DFT results

| crystal | symmetry | system | theory | remark | WF [eV] |
|---|---|---|---|---|---|
| LaAu2In2(1 0 0) surface | I4/mmm | 4.4 Å slab | vdW-DF2 | - | 4.05 |
| TaNbN2(1 0 0) surface | Imm2 | 8.7 Å slab | PBEsol | doubtful | 4.81 |
| Mg2In7(0001) surface | P-31m | 7.3 Å slab | WC | doubtful: the k-mesh, or the interpolation on it, may be too coarse | 4.26 |
| SrMg2PtGa | - | slab model of the (100) surface, slab thickness of about 9 Å | HSE06 | - | 3.37 |
| HfTa2C2(0 1 0) surface | Immm | 6.5 Å slab | WC | - | 3.42 |
| Ba2IrO6(1 1 1) surface | Fm-3m | 14.0 Å slab | HSE06 | - | 4.84 |
| AuAsTe(1 0 0) surface | C2/m | 5.9 Å slab | r²SCAN+rVV10 | - | 4.44 |
| PdIn | P213 | (001) surface, 10.4 Å film | r²SCAN+D3(BJ)-ATM | - | 4.35 |
| Sc3RuPd2(1 0 1) surface | P4/mmm | 9.2 Å slab | vdW-DF3-opt2 | - | 3.87 |
| VPt3S2Se6 | Pm | nanosheet, 2-layer | LDA | - | 5.22 |
| HfPt2O6(10-10) surface | P-31m | 13.5 Å slab | vdW-DF3-opt2 | - | 6.04 |
| TiRh2Si(1 0 0) surface | I4/mmm | 7.8 Å slab | TM | - | 4.31 |
| Zr2PdGe2(1 0 0) surface | P4/mbm | 13.2 Å slab | HSE06 | - | 3.39 |
| TaCu2Al(1 1 0) surface | P4/mmm | 4.0 Å slab | r²SCAN+SOC | - | 4.29 |
| Ti3SiC | - | slab model of the (001) surface, ca. 12 Å thick, in the ordered crystal's own setting, outermost Ti sites occupied by Ta | optB88-vdW | - | 4.43 |
| Zr2InN | R-3m | (11-20) surface, 9.8 Å film | vdW-DF3-opt2 | - | 3.64 |